DD-r²SCAN predicts that a N–vacancy defect pair (NO–VO) in orthorhombic hafnia (Pca2_1) (energetically preferred configuration in each charge state) (remark: the supercell may bias an open shell's anisotropy; not checked against measurements) has a dE_f/dε for biaxial strain in the (001) plane, tension positive, q = 0 of 35 meV/% and a strain coefficient of the formation energy for uniaxial stress along [100], tension positive, charge state q = 0 of 16 meV/%.
r²SCAN gives interstitial Ir in α-quartz SiO2 (P3221) (in its lowest form at each charge) (remark: the supercell may bias an open shell's anisotropy; not checked against measurements) a sensitivity of the defect formation energy to biaxial tensile strain in the (001) plane, charge state +2, electron chemical potential at the VBM of -62 meV/%, a minimum ∂E_form/∂ε over orientations, uniaxial tension along [100] with lateral relaxation, charge state +2, Fermi level at E_v of -55 meV/% and an upper limit over orientations of the formation energy vs. tensile strain slope, uniaxial stress along [100], charge +2, Fermi energy at the valence band edge of -11 meV/%.
DD-r²SCAN predicts that Cr incorporated on the Si sublattice (CrSi) in β-silicon nitride (energetically preferred configuration in each charge state) (remark: the supercell may bias an open shell's anisotropy; not checked against measurements) has a sensitivity of the defect formation energy to biaxial tensile strain in the (001) plane, charge state -1, electron chemical potential at the VBM of -106 meV/%, a minimum ∂E_form/∂ε over orientations, uniaxial tension along [100] with lateral relaxation, charge state -1, Fermi level at E_v of -56 meV/% and an upper limit over orientations of the formation energy vs. tensile strain slope, uniaxial stress along [100], charge -1, Fermi energy at the valence band edge of -8 meV/%.
r²SCAN predicts that a B–H defect pair (B_Si–H_i) in hafnon (hafnium silicate) (energetically preferred configuration in each charge state) (remark: the supercell may bias an open shell's anisotropy; not checked against measurements) has a sensitivity of the defect formation energy to biaxial tensile strain in the (001) plane, charge state +1, electron chemical potential at the VBM of 18 meV/%, a minimum ∂E_form/∂ε over orientations, uniaxial tension along [100] with lateral relaxation, charge state +1, Fermi level at E_v of -28 meV/% and an upper limit over orientations of the formation energy vs. tensile strain slope, uniaxial stress along [100], charge +1, Fermi energy at the valence band edge of 44 meV/%.
r²SCAN predicts that Sc on La's site in hexagonal La2O3 (P-3m1) (in its lowest form at each charge) (remark: the supercell may bias an open shell's anisotropy; unreliable, as a carrier is only weakly bound; not checked against measurements) has a sensitivity of the defect formation energy to biaxial tensile strain in the (001) plane, charge state -1, electron chemical potential at the VBM of 37 meV/%, a minimum ∂E_form/∂ε over orientations, uniaxial tension along [100] with lateral relaxation, charge state -1, Fermi level at E_v of -5 meV/% and an upper limit over orientations of the formation energy vs. tensile strain slope, uniaxial stress along [100], charge -1, Fermi energy at the valence band edge of 13 meV/%.
r²SCAN gives Rh incorporated on the In sublattice (RhIn) in bixbyite indium(III) oxide (Ia-3) (energetically preferred configuration in each charge state) (remark: the supercell may bias an open shell's anisotropy; not checked against measurements) a (dE_f/dε_∥)_min over orientations, (001) biaxial strain, tension positive, q = +2, E_F = E_VBM of 21 meV/%, an upper bound over defect orientations of the formation energy change per unit tensile biaxial strain in the (001) plane, charge +2, Fermi level at VBM of 55 meV/%, a minimum ∂E_form/∂ε over orientations, uniaxial tension along [110] with lateral relaxation, charge state +2, Fermi level at E_v of -1 meV/% and an upper limit over orientations of the formation energy vs. tensile strain slope, uniaxial stress along [110], charge +2, Fermi energy at the valence band edge of 36 meV/%.
HSE06 predicts that a H–O defect pair (H_i–O_i) in beta-gallium(III) oxide (C2/m) (energetically preferred configuration in each charge state) (remark: the pair may not be bound; the supercell may bias an open shell's anisotropy; not checked against measurements) has a sensitivity of the defect formation energy to biaxial tensile strain in the (001) plane, charge state +2, electron chemical potential at the VBM of -184 meV/% and a strain coefficient of the formation energy for uniaxial stress along [100], tension positive, charge state q = +2, E_F = VBM of -35 meV/%.
HSE06 gives Si on Ga's site next to a vacancy of O in InGaZnO4 (P2/m) (with its cations ordered, in its lowest form at each charge) (remark: the pair may not be bound; not checked against measurements) a sensitivity of the defect formation energy to biaxial tensile strain in the (001) plane, charge state +3, electron chemical potential at the VBM of 230 meV/% and a strain coefficient of the formation energy for uniaxial stress along [100], tension positive, charge state q = +3, E_F = VBM of 18 meV/%.
HSE06 gives a C–vacancy defect pair (CO–VO) in monoclinic zirconium dioxide (P2_1/c) (energetically preferred configuration in each charge state) (remark: the supercell may bias an open shell's anisotropy; not checked against measurements) a sensitivity of the defect formation energy to biaxial tensile strain in the (001) plane, charge state -1, electron chemical potential at the VBM of -97 meV/% and a strain coefficient of the formation energy for uniaxial stress along [100], tension positive, charge state q = -1, E_F = VBM of -66 meV/%.
r²SCAN gives Ag incorporated on the Mg sublattice (AgMg) in rock-salt magnesium oxide (energetically preferred configuration in each charge state) (remark: the supercell may bias an open shell's anisotropy; not checked against measurements) a sensitivity of the defect formation energy to biaxial tensile strain in the (001) plane, charge state +1, electron chemical potential at the VBM of -90 meV/% and a strain coefficient of the formation energy for uniaxial stress along [110], tension positive, charge state q = +1, E_F = VBM of -43 meV/%.
HSE06 predicts that a calcium–fluorine divacancy (VCa–VF) in cubic calcium fluoride (Fm-3m) (energetically preferred configuration in each charge state) (remark: the supercell may bias an open shell's anisotropy; not checked against measurements) has a sensitivity of the defect formation energy to biaxial tensile strain in the (001) plane, charge state -2, electron chemical potential at the VBM of -147 meV/%, a minimum ∂E_form/∂ε over orientations, uniaxial tension along [110] with lateral relaxation, charge state -2, Fermi level at E_v of -41 meV/% and an upper limit over orientations of the formation energy vs. tensile strain slope, uniaxial stress along [110], charge -2, Fermi energy at the valence band edge of -35 meV/%.
DD-r²SCAN gives Hg incorporated on the Al sublattice (HgAl) in alpha-aluminum oxide (energetically preferred configuration in each charge state) (remark: the supercell may bias an open shell's anisotropy; not checked against measurements) a dE_f/dε for biaxial strain in the (001) plane, tension positive, q = 0 of -377 meV/%, a minimum ∂E_form/∂ε over orientations, uniaxial tension along [100] with lateral relaxation, charge state 0 of -167 meV/% and a highest slope of formation energy vs. tensile strain among defect orientations, uniaxial stress along [100], charge 0 of -103 meV/%.
r²SCAN gives F on O's site next to W on Hf's site in HfZrO4 (Pc) (an ordered alloy, in its lowest form at each charge) (remark: the supercell may bias an open shell's anisotropy; not checked against measurements) a sensitivity of the defect formation energy to biaxial tensile strain in the (001) plane, charge state +1, electron chemical potential at the VBM of 31 meV/% and a strain coefficient of the formation energy for uniaxial stress along [100], tension positive, charge state q = +1, E_F = VBM of -2 meV/%.
DD-r²SCAN predicts that a germanium–oxygen divacancy (VGe–VO) in tetragonal germania (energetically preferred configuration in each charge state) (remark: the supercell may bias an open shell's anisotropy; not checked against measurements) has a sensitivity of the defect formation energy to biaxial tensile strain in the (001) plane, charge state -1, electron chemical potential at the VBM of -199 meV/%, a minimum ∂E_form/∂ε over orientations, uniaxial tension along [100] with lateral relaxation, charge state -1, Fermi level at E_v of -62 meV/% and an upper limit over orientations of the formation energy vs. tensile strain slope, uniaxial stress along [100], charge -1, Fermi energy at the valence band edge of -42 meV/%.
r²SCAN gives Ti incorporated on the Si sublattice (TiSi) in orthorhombic disilicon dinitride oxide (Cmc2_1) (energetically preferred configuration in each charge state) (remark: the supercell may bias an open shell's anisotropy; not checked against measurements) a sensitivity of the defect formation energy to biaxial tensile strain in the (001) plane, charge state -1, electron chemical potential at the VBM of -221 meV/% and a strain coefficient of the formation energy for uniaxial stress along [100], tension positive, charge state q = -1, E_F = VBM of -127 meV/%.